Computed values

Q: What does PBEsol give for Pca2_1 ZrO₂:(Y,Ti) with 12.5% Y and 6.25% Ti on the cation sublattice and 3.12% charge-compensating V_O on the O sublattice (fully relaxed, single Zr₂₆Y₄Ti₂O₆₂ SQS) (remark: not checked against measurements; the polar phase is strongly distorted)?
A: The average high-frequency dielectric constant ε_∞ is 5.41.

Task: estimate the PBEsol result for polar orthorhombic (Pca21) HfO2 with Ce on 6.25% of the cation sites, with the dopants filling adjacent cation planes in turn, normal to the polar phase's c axis (stress-free, Hf30Ce2O64 cell) (remark: not checked against measurements).
Answer: average high-frequency dielectric constant ε_∞ 5.32

Task: estimate the HSE06 result for polar orthorhombic HfO₂ (space group 29) with a cation-site Ce fraction of 25% (fully relaxed, single Hf₂₄Ce₈O₆₄ SQS) (remark: not checked against measurements).
Answer: average high-frequency dielectric constant ε_∞ 4.71

Q: What does r2SCAN+rVV10 give for the P21/c monoclinic phase of HfO₂ with In dopants at 6.25% of cation sites and charge-neutralizing O vacancies at 1.56% of sites (fully relaxed, single Hf₃₀In₂O₆₃ SQS) (remark: not checked against measurements)?
A: The average high-frequency dielectric constant ε_∞ is 4.54.

Q: What does r2SCAN give for vanadium-doped monoclinic Hf₀.₅Zr₀.₅O₂, S.G. P21/c, cation-site fractions 12.5% V and 3.12% compensating vacancies (fully relaxed, single Zr₁₄Hf₁₃V₄O₆₄ SQS) (remark: not checked against measurements)?
A: The average high-frequency dielectric constant ε_∞ is 4.94.

Q: What does r2SCAN give for tetragonal P42/nmc HfO₂ co-doped with Y on 6.25% of cation sites and F on 3.12% of anion sites (fully relaxed, single Hf₃₀Y₂O₆₂F₂ SQS) (remark: not checked against measurements; the tetragonal cell is distorted, and is tetragonal only on average; the cell is held, and may deform if free)?
A: The average high-frequency dielectric constant ε_∞ is 4.60.

Q: What does r2SCAN+rVV10 give for monoclinic (P21/c) Hf0.5Zr0.5O2 with Zn on 9.38% of the cation sites and compensating vacancies on 4.69% of the O sites (stress-free, one quasi-random Zr15Hf14Zn3O61 cell) (remark: not checked against measurements)?
A: The average high-frequency dielectric constant ε_∞ is 4.60.

Task: estimate the PBEsol result for tetragonal P42/nmc HfO₂ with Tm substituting 12.5% of the cation sites and charge-compensating vacancies on 3.12% of the O sites (fully relaxed, single Hf₂₈Tm₄O₆₂ SQS) (remark: not checked against measurements; the tetragonal cell is distorted, and is tetragonal only on average; the cell is held, and may deform if free; nearer to cubic than to tetragonal).
Answer: average high-frequency dielectric constant ε_∞ 5.04